tetragonal TaNi5Zn2 (I4/mmm)
functional: r2SCAN meta-GGA
calculated density: 10.66 g/cm3
formation energy with respect to competing phases: -7 meV atom⁻¹
cohesive energy: 4.55 eV/atom
density of states at the Fermi energy: 0.32 per eV per atom

Y3Sc2Ga3O12 (Ia-3d)
functional: TASK
computed difference between the minimum direct gap and the fundamental gap with the TASK functional: 0.00 eV

trigonal Y2ScN3 (P-3m1), temperature: 300, bands: hse06, carriers: electrons, doping: 19
functional: AMSET (r2SCAN's bands fitted to HSE06's, without spin-orbit coupling)
Seebeck coefficient calculated with AMSET at 300 K and an electron concentration of 10¹⁹ cm⁻³: -192 uV/K
(S²σ)_max (n-type, T = 300 K, AMSET): 39.4 μW/(cm K²)
maximum n-type power factor along the best axis at 300 K (AMSET): 40.3 μW/(cm K²)
best-to-worst-axis S²σ ratio at 300 K from AMSET, at the electron concentration that maximizes the best-axis S²σ: 1.0
ZT at optimal n-type doping (T = 300 K, assumed κ_L): 0.90

rhombohedral Na3HgF6 (R3)
functional: r2SCAN, with independent particles
k_film(248 nm): 0.04
optical constant n of the film at a wavelength of 248 nm: 1.46

orthorhombic Fe11TiO16 (Pnnm)
functional: r2SCAN+U with independent particles and r2SCAN+U's gap, where absorption reaches 1 per μm
remark: by direct transitions alone, 0.35 eV above the indirect gap
photon energy at which the absorption coefficient reaches 1 μm⁻¹: 1.24 eV

monoclinic GaAl2P3 (Cc)
functional: HSE06 hybrid DFT
lattice thermal conductivity along the most conductive direction at 300 K from the Boltzmann transport equation with HSE06: 42.80 W/(m·K)

Sc2Mo (P4/nmm)
functional: r2SCAN+rVV10
remark: the magnetic order is undecided
net magnetic moment μ: 0.21 Bohr magnetons per atom

rhombohedral Li2AgGa2 (R-3m)
functional: r2SCAN meta-GGA
ΔH_f: -0.23 eV/atom